Computed values

Zr2Ti2Ag in #65
functional: r2SCAN
K0: 102 GPa